Simulation summary

formula  case  functional  remark  q (E_VBM ≤ EF ≤ E_CBM, InAs) [e]
interstitial H near the interface of HfO2 on In-terminated InAs(001)  7.1 Å into the InAs from interface 2, the lower cation-terminated (001) face of InAs against HfO2, bonded to 1 As at charge +1, bonded to 1 In at charge -1  r²SCAN  one site in one model; shallow levels aren't counted; its depth differs with its charge  1